DFT results

## tetragonal AuBa8Sb5 (I-4, No. 82)
r2SCAN+rVV10 results
density of states effective mass for electrons: 6.4 m_0
N_c at 300 K: 4.1e+20 cm^-3
energy offset of the second conduction band from the first: 0.04 eV
valence-band hole effective mass: 1.3 m_0
DOS effective mass m*_DOS (holes): 3.1 m_0
effective density of states in the valence band at 300 K: 1.3e+20 cm^-3